Crystal & Symmetry & Case & Functional & Distance of the lowest-energy site from the dislocation core centre, charge state 0 [Å] & Percentage excess in Voronoi volume, in the pristine core, at its preferred site in charge state 0 [%] \\
\hline
hexagonal silicon carbide (SiC) & P6$_3$mc, #186 & C_i at the Si core of the vacancy-type Frank partial, 4H polytype, b = 1/4[0001], u = ⟨11-20⟩, stacking-fault plane (0001), lowest-energy core model found, linear defect density 1 per 12.3 Å & DFT-r2SCAN & 1.5 & 9.1 \\